Calculated properties

Compound & Space group & System & Method & Remark & Result \\
\hline
clean Mo(110) surface & - & (ethylcyclopentadienyl)(pyrrolyl)ruthenium adsorbed, 1.12 nm² periodic slab model & r2SCAN+rVV10 & the adsorbed molecule has a nearly broken bond & molecular adsorption energy (negative if bound) -4.46 eV \\
SiH3(NEt2) adsorbed on bare α-Al2O3(0001) & - & coverage 0.73 per nm², reacted: split into SiC4H12N (on Al and O) and H (on Al), 1 Si-H bond opened & RPBE-D3//r2SCAN+rVV10 & not checked against measurements; other products may be lower & reactive adsorption energy from the gas (negative if exothermic) -2.41 eV \\
Al(EtCp)I adsorbed on Al/Ir-terminated IrAl(110) & - & - & RPBE//rev-vdW-DF2 & the same calculation in rev-vdW-DF2 missed its lab check; some starts fell apart, so it may be short-lived & formation energy (against Al(s), CH4(g), HI(g) and H2(g)) 5.54 eV \\
β-gallium sesquioxide & C2/m, monoclinic & F at an interstitial site (F$_{i}$), dopant-favourable growth limit, μ_F − μ_F(elemental) = -2.69 eV & r2SCAN with HSE06 band edges & a lower state may be missing; the guest may have taken a host atom's site; an unsure finite-size correction; not checked against measurements & formation energy with Fermi level at valence band top (charge +3) 0.11 eV \\
gas-phase reaction As(OtBu)3 + NH3 → As(NH2)(OtBu)2 + tBuOH & - & - & PBE0-D3(BJ) & not checked against measurements & reaction enthalpy at 298 K 22.8 kJ/mol; reaction entropy at 298 K and 1 bar 42 J/(mol K) \\
amorphous Si$_{3}$N$_{4}$ surface with 4.3 F atoms and 4.3 NH groups per nm² & - & reaction Hf(NMe2)4 → Hf(NMe2)3* + NMe2* (opening one of the surface's Si-N bonds; Hf(NMe2)4 = tetrakis(dimethylamido)hafnium), 1.16 nm² surface unit cell, gas-phase pressure of 10 Pa & transition-state theory on r2SCAN+rVV10 & this method missed its lab check on sticking probabilities; crowded by its periodic images; its edge-sharing tetrahedra may be unusually reactive; one patch of a glass that a learned potential made; the product can fall back, so it assumes a further step that takes 1 s; the saddle may be that of another motion; the slab has a lower form & log10 of the net rate per site in s⁻¹, ignoring competing reactions (150 °C) -1.5; log10 of the net rate per site in s⁻¹, ignoring competing reactions (250 °C) -4.5; log10 of the net rate per site in s⁻¹, ignoring competing reactions (350 °C) -6.5; log10 of the net rate per site in s⁻¹, ignoring competing reactions (450 °C) -7.9 \\
InGaZnO$_{4}$ in a low-density amorphous state at 5.53 g/cm³ & - & O atom (bonded to 2 In and 1 Ga at 1.80 to 2.27 Å), defect-free, melt-quenched sample 4 & r²SCAN & such values missed their lab check; a learned potential made the glass & quadrupole coupling C_Q of ¹⁷O 5.11 MHz; field-gradient asymmetry η 0.69 \\
3C-carborundum & F$\bar{4}$3m, cubic & P at an interstitial site (P$_{i}$), dopant-favourable growth limit, μ_P − μ_P(elemental) = 0 eV & r2SCAN with HSE06 band edges & a lower state may be missing; not converged with the cell's size; an unsure finite-size correction; not checked against measurements & formation energy with Fermi level at valence band top (charge +4) 4.42 eV \\
a-InGaZnO (In:Ga:Zn = 2:1:1) & - & In atom (bonded to 4 O at 1.99 to 2.17 Å), defect-free, melt-quenched sample 5 & r2SCAN with semicore states & such values missed their lab check, which had only other elements; a learned potential made the glass & quadrupole coupling C_Q of ¹¹⁵In -306 MHz \\
ZrO2 & P42/nmc & Y on Zr's site, with the pure elements as reservoirs & r2SCAN with HSE06 band edges & not checked against measurements & formation energy with Fermi level in mid gap 0.59 eV; most stable charge with Fermi level in mid gap -1 e \\
gas-phase reaction SiMe3(NHiPr) → SiMe3(NH2) + propene & - & - & CCSD(T)//PBE0-D3(BJ) & not checked against measurements & reaction enthalpy at 298 K 64.4 kJ/mol \\
the reaction SiHOH* → OH* + SiH* on Si-terminated hexagonal MoSi2(10-11) & - & - & harmonic transition-state theory on RPBE//rev-vdW-DF2 & - & log10 of the forward rate constant in s⁻¹ (200 °C) 11.2; log10 of the forward rate constant in s⁻¹ (300 °C) 11.5; log10 of the forward rate constant in s⁻¹ (400 °C) 11.7; log10 of the backward rate constant in s⁻¹ (300 °C, per site at unit coverages) 9.2 \\
clean Ru(0001) surface & - & reaction [C6H17N2Si]* + Hf(OtBu)4 → OtBu* + [C6H17N2Si]Hf(OtBu)3* (Hf(OtBu)4 = tetrakis(tert-butoxo)hafnium) at a full inhibitor layer of bis(dimethylamino)dimethylsilane (bound by SiMe2(NMe2)2 → SiC6H17N2* + ½ H2; 1.9 per nm²), 1.57 nm² periodic slab model & rev-vdW-DF2//r2SCAN+rVV10 & not checked against measurements; a structure isn't fully relaxed; from a constrained structure, not a true saddle & transition-state energy (relative to the separated reactants) 3.71 eV; activation barrier (from the adsorbed state) 4.47 eV \\
the reaction SiI3OCH(CH2N(CH3)2)(CH3)* → dmap* + SiI3* on Ni/Si-terminated NiSi(111) & - & dmap: 1-dimethylamino-2-propoxide & harmonic transition-state theory on optB88-vdW//rev-vdW-DF2 & the same calculation in rev-vdW-DF2 missed its lab check on barriers; a lower path, on which other bonds change too, may exist; it probably has a faster way to split; only an estimate, as no saddle converged & log10 of the forward rate constant in s⁻¹ (200 °C) 0.5; log10 of the forward rate constant in s⁻¹ (300 °C) 2.5; log10 of the forward rate constant in s⁻¹ (400 °C) 4.0; log10 of the backward rate constant in s⁻¹ (300 °C, per site at unit coverages) -7.8; log10 of the reaction probability per collision from the gas (300 °C) -1.3 \\
Nb-doped 2H-MoS$_{2}$ (P63/mmc, 12.5% of Mo sites substituted, 2.3×10²¹ cm⁻³) & - & layered crystal in bulk form, neutral dopant superlattice, r2SCAN+rVV10 cell parameters of the undoped host, SOC excluded & r2SCAN on r2SCAN+rVV10 geometries & not checked against measurements & dopant scattering potential for holes (rms matrix element times cell volume, between states 1.14 Å⁻¹ apart and 0.90 eV from the band edge) 67 eV Å³ \\
an isolated pair of neutral B and La atoms & - & lowest electronic state found, relative to the separate atoms & scalar-relativistic LDA & not checked against measurements & interaction energy (1 Å apart) 51.31 eV; interaction energy (1.1 Å apart) 31.04 eV; interaction energy (1.2 Å apart) 17.97 eV; interaction energy (1.3 Å apart) 9.817 eV; interaction energy (1.4 Å apart) 4.821 eV; interaction energy (1.5 Å apart) 1.632 eV \\
stack of La-doped HfO2/SiO2 on Si(001) & - & interface 4, the lower (001) face of Si against SiO2 & r²SCAN & one small model of the interface; the same calculation in HSE06 missed its lab check & valence band offset (VBM of Si less that of amorphous SiO2) 3.11 eV; conduction band offset (CBM of amorphous SiO2 less that of Si) 2.50 eV \\
gaseous OsI & - & name: osmium monoiodide & ωB97M-V//ωB97X-D3(BJ) & not checked against measurements; includes a large, rough spin-orbit shift & adiabatic ionization energy 8.24 eV; adiabatic electron affinity 1.78 eV \\
O at an interstitial site in amorphous In-Zn oxide (In:Zn = 1:3 at. ratio) & - & at a site where it rests at charge 0 as a peroxide ion, with O bonded to Zn at 2.12 Å, In at 2.16 Å, and O bonded to Zn at 1.99 Å, Zn at 2.04 Å, Zn at 2.13 Å & HSE06 (relaxed in HSE06) & a learned potential made the glass; not checked against measurements, and a related check on crystals missed; one site in one model & transition level below conduction band (0/-1) 0.43 eV; transition level below conduction band (-1/-2) 0.91 eV; transition level above valence band (0/-2) 1.44 eV; transition level above valence band (0/-1) 1.68 eV; transition level above valence band (-1/-2) 1.20 eV \\
Si-terminated NbSi$_{2}$(10$\bar{1}$2) slab with one B atom substituted for Si in its uppermost atomic plane & - & B does not stay on-site when relaxed & RPBE on rescaled rev-vdW-DF2 geometries & the same calculation in rev-vdW-DF2 missed its lab check on pure metals & substitution energy (B taken from gaseous BH3 minus 3/2 H2, Si returned to solid Si) 0.31 eV; segregation energy (from the like site 4.1 Å deep, negative if this site is favored) -0.54 eV \\
bare m-HfO$_{2}$(001) surface & - & surface O atom (bonded to Hf, and to O of the adsorbate; 0.7 Å above the adsorbate-free surface's top heavy atom) beside reacted O3 (split into O2 (on Hf) and O (on Hf and O)), θ = 0.95 nm⁻² & r2SCAN ΔSCF on r2SCAN+rVV10 geometries & its lab check passed, but had no case like this; the surface is metastable, as it has a lower form; other products may be lower & initial-state part of the O 1s shift (relative to the substrate's own line) 2.89 eV \\
gaseous SiPhCl2⁺ & - & singlet, cation of: dichloro(phenyl)silicon & ωB97X-D3(BJ) & - & Si-C distance (center to ligand) 1.777 Å; Si-Cl distance (center to ligand) 1.963 Å; C-Si-Cl angle 122 degrees; Cl-Si-Cl angle 116 degrees \\
H-covered Si(001)-2×1 & - & reaction GeH2(g) + H* → GeH3* (insertion in a surface bond) at a surface Si atom, 2.36 nm² cell & HSE06-D3(BJ)//r2SCAN+rVV10 & not checked against measurements & adsorption energy before reaction (negative if bound) -1.11 eV; reaction energy (from the separated reactants to the product) -2.32 eV \\
a-InGaZnO (In:Ga:Zn = 2:1:2) & - & O atom (bonded to 1 In, 1 Ga and 1 Zn; 2.43 Å from the defect) at an O vacancy (charge 0; the missing O was bonded to 1 In and 2 Ga; nearest metals Ga at 1.6 Å, Ga at 1.6 Å, In at 2.7 Å, Ga at 3.2 Å and Zn at 3.3 Å) & LAK on r2SCAN geometries & such values missed their lab check; a learned potential made the glass & quadrupole coupling C_Q of ¹⁷O 3.63 MHz \\
wurtzite AlN with In on 16.7% of the cation sites & - & (0001) film at 0% biaxial strain, one quasi-random Al40In8N48 cell, uniform polarization reversal through the layered hexagonal structure & GGA-PBEsol & not checked against measurements & switching barrier 474.0 meV per formula unit; energy of the reversed state relative to the start, with the dopants left in place 0.2 meV per formula unit; spontaneous polarization (half the charge switched along c) 129.9 μC/cm² \\
Ni_6 cluster on the clean Ti-terminated TiN(111) surface & - & most stable structure located, not reacted with the substrate & GGA-PBEsol & the same calculation in r2SCAN+rVV10 missed its lab check; the program warned about an electronic state; the slab's magnetism may be an artefact & binding energy per atom against isolated adatoms (positive if bound) 0.38 eV \\
Rh(111) clean surface & - & reaction MoO2Cl* → MoO2* + Cl* (further dissociation; following MoO2Cl2 → MoO2Cl* + Cl*; the grafted Mo is bonded to three Rh of the surface), 0.99 nm² simulation cell & RPBE//r2SCAN+rVV10 & not checked against measurements; its electronic state is in doubt; r2SCAN+rVV10's magnetism here may be an artefact & reaction energy 0.66 eV; reaction energy (to the product, at the best site found) 0.34 eV \\
AlMeCl2 adsorbed on bare Ir(111) & - & undissociated, 0.98 molecules/nm² & rev-vdW-DF2 & the same calculation in r2SCAN+rVV10 missed its lab check; counts from the monomer, though the vapour can be largely dimers & adsorption energy (negative if bound) -1.94 eV \\
amorphous SiO$_{2}$ with a methylated surface, used as a model of SiOCH, having 2.8 Si-CH$_{3}$ and 1.4 OH per square nanometer & - & reaction O-H* + HfCl4 → O-HfCl3* + HCl at a full inhibitor layer of acetic acid (bound by AcOH + OH* → C2H3O2* + H2O; 0.7 per nm²), 1.45 nm² surface unit cell, gas-phase pressure of 10 Pa & transition-state theory on rev-vdW-DF2//r2SCAN+rVV10 & not checked against measurements; one patch of a glass that a learned potential made; the slab may have a lower form; with estimated vibrations & Arrhenius activation energy of the reaction from the adsorbed state (250 °C) 1.23 eV; log10 of the rate constant of the reaction from the adsorbed state in s⁻¹ (250 °C) 1.3; log10 of the reverse rate constant in s⁻¹ (250 °C) 9.6; Arrhenius activation energy of desorption of the gaseous product (250 °C) 0.14 eV; log10 of the rate constant of desorption of the gaseous product in s⁻¹ (250 °C) 12.6; log10 of the reaction probability per collision (250 °C) -7.4 \\
ZrO$_{2}$ in the monoclinic P21/c phase with cation-site fractions of 6.25% La and 3.12% Ge and a compensating O-site vacancy fraction of 1.56% & - & zero stress, one Zr$_{29}$La$_{2}$GeO$_{63}$ special quasirandom structure (SQS) & r2SCAN+rVV10 & - & monoclinic angle 98.8 degrees; volume per cation site 35.76 Å³ \\
gold & Fm$\bar{3}$m, cubic & free-standing (100) slab, 3.1 nm thick,, number of atomic layers N = 15 & PBEsol + non-self-consistent spin-orbit coupling on rescaled r2SCAN geometries & - & density of states at the Fermi level 0.296 states/(eV atom) \\
gaseous AuF & - & name: gold monofluoride & CCSD(T)//ωB97X-D3(BJ) & not checked against measurements & vertical electron affinity 2.12 eV; adiabatic electron affinity 2.20 eV; anion vertical detachment energy 2.44 eV \\